First-principles data

Task: estimate the r2SCAN ΔSCF on r2SCAN+rVV10 geometries result for a surface Ru atom (bonded to H and 9 Ru, and to C of the adsorbate; 1.2 Å below the adsorbate-free surface's top heavy atom) beside the adsorbed product of the step Ru(EtCp)2 → C14H17Ru* + H* (Ru(EtCp)2 dissociates at a C-H bond of an ethyl's CH3) on (2×2)-O_hcp/Ru(0001) at θ_O = 0.25 (coverage 0.99 × 10¹⁴ cm⁻²) (remark: its lab check passed, but had no case like this; the product may have lower forms).
Answer: core-level Ru 3d5/2 binding energy (from the Fermi level, calibrated to one measured line) 279.58 eV, core-level Ru 3d5/2 binding-energy shift (relative to the substrate's own line) -0.42 eV, initial-state part of the Ru 3d5/2 shift (relative to the substrate's own line) -0.38 eV and final-state (screening) part of the Ru 3d5/2 shift (relative to the substrate's own line) -0.04 eV

Q: What does PBEsol ΔSCF on r2SCAN+rVV10 geometries give for a surface Ru atom (bonded to 6 Al and 4 Ru, and to 2 C and Ru of the adsorbate; 0.3 Å above the adsorbate-free surface's top heavy atom) beside reacted RuCp2 (split into C10H9Ru (on Al and Ru) and H (on Ru)) on clean (110) surface of RuAl (coverage 1.00 × 10¹⁴ cm⁻²) (remark: its lab check passed, but had no case like this; its calibration, in a metal, may not carry over; other products may be lower)?
A: The core-level Ru 3d5/2 binding energy (from the Fermi level, calibrated to one measured line) is 279.12 eV.